First-principles data

wurtzite InN (P6₃mc), Mg atom occupying an In lattice site (MgIn), q = -1, w/o free-carrier scattering, directional avg. | PBEsol (partly with r2SCAN force constants) + T-matrix and Boltzmann transport (remark: the same calculation in r2SCAN missed its lab check on dopants that give free carriers; the defect's scattering is probably a little low; the host's gap nearly or wholly closes in this functional) | lattice contribution to the thermal conductivity at 300 K with 1 × 10¹⁷ defects per cm³ 112 W m-1 K-1 | κL at 300 K with 1 × 10¹⁸ defects/cm³ 110 W m-1 K-1 | lattice heat conductivity for 1 × 10¹⁹ defects per cubic centimeter at 300 K 99.3 W m-1 K-1 | κ_latt(300 K) at a defect concentration of 1×10²⁰ cm⁻³ 64.9 W m-1 K-1 | lattice thermal conductivity at 300 K for a defect concentration of 1 × 10²¹ cm⁻³ 26.4 W m-1 K-1
Cu2O(100) with 5.6 bridging OH per nm² (a model of copper's native oxide), reaction O-H* + hexyne → O-(hexyne·H)* (hexyne = 3-hexyne), 1.43 nm² cell | optB88-vdW//r2SCAN+rVV10 (remark: r2SCAN+rVV10 missed its lab check on barriers; a lower path may exist) | Ea from the adsorbed state 1.41 eV | transition-state energy relative to the separated reactants 0.60 eV
amorphous In-Ga-Zn oxide (In:Ga:Zn = 1:1:4), O atom (bonded to 1 In and 2 Zn; to 2 In and 2 Zn without the defect; 3.30 Å from the defect) at an O vacancy holding one H (charge +1; as H on metal; the missing O was bonded to 1 In, 1 Ga and 1 Zn; nearest metals In at 1.8 Å, Zn at 2.5 Å, Ga at 2.6 Å, In at 3.2 Å and Zn at 3.4 Å) | LAK on r2SCAN geometries (remark: such values missed their lab check; a learned potential made the glass) | C_Q(¹⁷O) 4.33 MHz
adlayer of vtms on Cu(111), 0.9 nm² cell, vtms: vinyltrimethylsilane, SiC5H12 | RPBE//rev-vdW-DF2 (remark: not checked against measurements) | mean adsorption energy per adsorbate at 1.1 per nm² (negative values mean binding) 0.62 eV | mean adsorption energy per adsorbate at 2.2 per nm² (negative values mean binding) 0.81 eV
Mo(110) surface step *Mo(acac)2 → *Mo(CH₃C(O)CC(CH₃)O)(acac) + *H, acac: acetylacetonate | r2SCAN+rVV10//rev-vdW-DF2 (remark: this method puts whole depositions too far uphill) | reaction energy at infinite separation of the adsorbed species -0.60 eV
neutral H loss channel in DEA to gaseous InH(OH₂) leaving In(OH₂)⁻ as a loosely bound complex | PBE0-D3(BJ)//ωB97X-D3(BJ) (remark: not checked against measurements) | thermodynamic energy threshold E_thr at 0 K 1.90 eV
gas-phase dissociative electron attachment e⁻ + TaMeCl3 → TaMeCl2 + Cl⁻ | PBE0-D3(BJ)//ωB97X-D3(BJ) (remark: not checked against measurements; a ground state's spin is unsure) | thermodynamic energy threshold E_thr at 0 K 1.10 eV
GaAs (F-43m) with Cd on 3.7% of the Ga sites (8.1×10²⁰ cm⁻³), periodic array of neutral dopants, at the undoped r2SCAN lattice, no spin-orbit coupling | LAK on r2SCAN geometries (remark: not checked against measurements) | no. of itinerant holes per dopant atom 1
bixbyite In₂O₃, Ni atom occupying an In lattice site (NiIn), charge 0, spin 1/2, on the In site with 6 O at a mean 2.18 Å, about Ci symmetry, nucleus: In with 6 O at 2.14 to 2.27 Å, 3.3 Å from the atom with the most spin, mean of 2 alike | DD-PBE0 on HSE06 geometries (remark: the isotropic part lacks core polarization) | Fermi contact hyperfine parameter a of ¹¹⁵In -14.9 MHz | anisotropic ¹¹⁵In hyperfine interaction constant b (A∥ = a + 2b) 0.59 MHz
the reaction Si2H6* → 2 SiH3* on Ru(0001) precovered with 5.9 O per nm², 1.02 nm² cell | optB88-vdW//rev-vdW-DF2 (remark: not checked against measurements; an adsorbate has partly split; it may split as it lands) | reaction energy at infinite separation of the adsorbed species -0.21 eV
reaction Ir(CH2CHCH2)3(g) + 9/2 N2H4(g) → Ir(s) + 9 HCN(g) + 12 H2(g) | rev-vdW-DF2 (remark: this method missed its lab check, putting depositions too far uphill) | ΔE_rxn (electronic) 9.60 eV | reaction Gibbs energy at 200 °C with all gaseous species at partial pressures of 1 bar -3.74 eV | reaction Gibbs energy at 300 °C with all gaseous species at partial pressures of 1 bar -5.87 eV | reaction Gibbs energy at 400 °C with all gaseous species at partial pressures of 1 bar -8.04 eV
amorphous InGaZnO_x (In/Ga/Zn molar ratio 2/1/2), O atom (neighbours Zn at 1.87 Å (which has 4 O), Zn at 1.91 Å (4 O), In at 2.03 Å (5 O); 3.4 Å from the defect) at an O vacancy holding one H (charge -1; as H on metal; the missing O was bonded to 2 In and 2 Zn; nearest metals Zn at 2.0 Å, In at 2.1 Å, In at 2.3 Å, Zn at 2.4 Å and Ga at 2.7 Å) | r2SCAN (remark: such values missed their lab check; a learned potential made the glass; it may ionize in a larger cell; metals trap two of the electrons, and in HSE06 such forms are almost never as stable as charge +1) | C_Q(¹⁷O) 3.95 MHz | ηQ 0.57
gas-phase reaction GeF₃I⁻ → GeF₃⁻ + I | ωB97M-V//ωB97X-D3(BJ) (remark: not checked against measurements) | 0 K dissociation energy 0.93 eV
isolated Ne⁰–Nb⁰ atom pair, lowest state found, impact parameter b = 0, vs. Ecm | scalar-relativistic r2SCAN (remark: not checked against measurements) | turning-point distance for a collision energy of 1000 eV 0.4706 angstrom | turning-point distance for a collision energy of 3000 eV 0.3072 angstrom
interstitial O in amorphous In-Ga oxide (In:Ga = 1:1), at a site where it rests at charge 0 as a peroxide ion, with O bonded to Ga at 1.92 Å, In at 2.27 Å, and O bonded to Ga at 1.91 Å, Ga at 2.05 Å | HSE06 (relaxed in HSE06) (remark: a learned potential made the glass; not checked against measurements, and a related check on crystals missed; one site in one model) | (0/-1) CTL below the CBM 0.23 eV | (-1/-2) CTL below the CBM 1.15 eV | (0/-2) CTL above the VBM 1.97 eV | acceptor ionization energy (0/-1) 2.43 eV | (-1/-2) CTL above the VBM 1.51 eV
diamond cubic Si, Au–N complex (AuSi–NSi), charge +1, spin 1/2, about C1 symmetry, nucleus: Au with 3 Si at 2.42 to 2.44 Å, part of the defect, 2.42 Å from the atom with the most spin | HSE06 (remark: transition-metal guests' couplings missed their lab check; the orbital term is left out, and may be large) | smallest-magnitude principal value of the ¹⁹⁷Au hyperfine tensor -11.5 MHz | A(¹⁹⁷Au) principal value (second largest in magnitude) -67.0 MHz | ¹⁹⁷Au principal hyperfine coupling constant of largest magnitude -74.9 MHz | core-polarization part of the isotropic ¹⁹⁷Au hyperfine coupling -3.23 MHz